1. bare Al(111), C atom (bonded to 3 H and C; one of 2 alike) of intact adsorbed ZnEt2, coverage 0.91 per nm²: r2SCAN ΔSCF on r2SCAN+rVV10 geometries (remark: its lab check passed, but had no case like this; at best metastable, as a reacted form is lower) C 1s BE (vs. EF, one-point calibration to experiment) 284.50 eV
2. dissociative electron capture by gaseous NbF2Cl3 to give NbFCl3 + F⁻: PBE0-D3(BJ)//ωB97X-D3(BJ) (remark: not checked against measurements) reaction threshold energy from thermochemistry at 0 K 1.40 eV
3. gaseous WBr2, name: tungsten dibromide: binary-encounter-Bethe (BEB) theory on Hartree-Fock orbitals with an ωB97M-V threshold (remark: not checked against measurements; Hartree-Fock's electronic state may differ from DFT's) maximum total ionisation cross section by electron impact 13.0 Å², electron energy E_max at peak ionization cross section 63 eV
4. gaseous SeH(vinyl): PBE0-D3(BJ) dipole moment 0.67 D, highest occupied molecular orbital eigenvalue, ε_HOMO -6.40 eV, calculated E_LUMO − E_HOMO 6.08 eV, zero-point correction 130.8 kJ mol⁻¹, standard-state entropy at 298 K 286 J/(mol K), calculated harmonic wavenumber of the strongest IR absorption band 1667 cm^-1
5. a-Ta2O5 with a surface OH coverage of 4.7 per nm², reaction Ru(tmm)(CO)3 → Ru(tmm)(CO)2* + CO (Ru(tmm)(CO)3 = tricarbonyl(trimethylenemethane)ruthenium) at a full inhibitor layer of trimethoxy(propyl)silane (bound by Si(nPr)(OMe)3 + H* → SiC5H13O2* + CH4O; 1.6 per nm²), supercell area 1.27 nm², p_gas = 10 Pa: transition-state theory on optB88-vdW//r2SCAN+rVV10 (remark: not checked against measurements; an unconfirmed saddle; one patch of a glass that a learned potential made; the slab has a lower form; with estimated vibrations) Arrhenius activation energy of the reaction from the adsorbed state at 250 °C 1.59 eV, log10 of the forward rate constant from the adsorbed state (s⁻¹) at 250 °C -2.5, log10 of the rate constant of the reverse reaction in s⁻¹ at 250 °C 8.2, decadic logarithm of the reaction probability per incident molecule at 250 °C -12.6
6. bond-breaking step that turns adsorbed C2H4 into adsorbed CH2CH plus hydrogen adatom on Al/Sc-terminated Al3Sc(111): harmonic transition-state theory on r2SCAN+rVV10//rev-vdW-DF2 (remark: the same calculation in rev-vdW-DF2 missed its lab check on barriers) log₁₀ of the forward rate constant kf (s⁻¹) at 200 °C 2.8, log₁₀ of the forward rate constant kf (s⁻¹) at 300 °C 4.6, log₁₀ of the forward rate constant kf (s⁻¹) at 400 °C 5.9, log10 kb (s⁻¹ per site, unit coverages) at 300 °C 5.2, common logarithm of the reaction probability per molecule striking the surface from the gas at 300 °C -2.3
7. OH⁻-induced splitting of Ga(OH)2(H2O)-SbH2 (GaSb model cluster) at its Ga–Sb bond under aqueous conditions, reactants plus 3 explicit H2O, etchant conc. 1 M, hydrolysis route: LC-ωPBE-D3(BJ)/SMD//B3LYP-D4 (remark: this method missed its lab check; the change with temperature is unreliable; the metal has fewer neighbors than in many solids, so may react far more easily than its film; the metal may hold too few waters; ωB97M-V's barriers on metals are below measured ones) log10 k (Eyring, per bond, k in s⁻¹, 80 °C, 1 M etchant) 1.1
8. first intermediate in the aqueous cleavage of the Si-N bond of Si(NH2)3-N(SiH3)2 (a cluster model of silicon nitride) by water (helped by NH4⁺), 3 further explicit waters, etchant at 1 mol/L, associative path; at this point: adduct: ωB97M-V/SMD//B3LYP-D4 WBI(Si–N_leaving) 0.65, IAO atomic charge at the Si centre 1.70 e, IAO partial charge of the leaving nitrogen atom -1.33 e, WBI of the newly formed Si–O bond 0.55
9. the reaction MoF5(g) + 13/2 SiH2I2(g) → MoSi2(s) + 5/4 SiF4(g) + 13/4 SiI4(g) + 13/2 H2(g): ωB97M(2) with measured sublimation enthalpies and rev-vdW-DF2's formation energy of the solid (remark: the same calculation in ωB97M-V missed its lab check) reaction enthalpy at 298 K -8.83 eV
10. Al at the coincidence heterointerface formed by Ta-terminated trigonal Ta2N(0001) and Cu(111), solute replacing the most open Cu atom, one per 0.72 nm², 13:9 surface-cell coincidence, 13.9° rotation, strain on Ta2N -1.2% and -1.2%: r2SCAN (remark: not checked against measurements; an idealized interface, with no sites tried inside the Ta2N) segregation energy from substitutional solution in bulk copper (negative when the solute is bound) -0.06 eV
11. InP (space group F-43m), substitutional B on the In site at the (111) intrinsic stacking fault, charge q = 0, vs. the same site in the bulk crystal: r2SCAN (VASP) (remark: not checked against measurements) E_seg (hexagonal stacking, 0.4 Å from the fault midplane toward the cation face) 0.040 eV, relative defect energy ΔE at a hexagonal (h) site 3.0 Å from the fault mid-plane towards the anion-polar face 0.068 eV, segregation energy in a cubic-stacked layer 3.9 Å from the fault centre towards the cation face -0.015 eV, segregation energy in a cubic-stacked layer 10.7 Å from the fault centre towards the cation face 0.001 eV
12. an isolated pair of neutral Ar and Co atoms, lowest electronic state found, relative to the separate atoms: scalar-relativistic r2SCAN (remark: not checked against measurements; r2SCAN's free Co atom has a configuration that isn't the lowest in CCSD(T)) interatomic potential energy U(r) at r = 0.8 Å 163.7 eV, interatomic potential energy U(r) at r = 0.9 Å 100.1 eV, interatomic potential energy U(r) at r = 1 Å 64.65 eV, interatomic potential energy U(r) at r = 1.1 Å 42.12 eV, interatomic potential energy U(r) at r = 1.2 Å 27.68 eV, interatomic potential energy U(r) at r = 1.3 Å 17.96 eV